Computed values

Crystal & Symmetry & Functional & Excess enthalpy over a mechanical mixture of I$\bar{4}$ BeAl$_2$Te$_4$ and I$\bar{4}$ BeAl$_2$Se$_4$ [meV atom⁻¹] \\
\hline
Al2 Be1 Se3 Te1 & P1, No. 1 & r2SCAN+rVV10 & 17.95 \\